Calculated properties

DFT-PBEsol gives Ag3Pd2Sn intermetallic (C2) a calculated E_gap of 0.0 eV. DFT-PBEsol predicts that the (1 0 0) surface plane of EuFCl (P4/nmm) (6.0 Å thick film) has a calculated E_gap of 0.6 eV.